Calculated properties

## Sc9ZrIn2 in No. 123
PET-OMAD-S (machine-learned potential) results
bulk modulus B: 55 GPa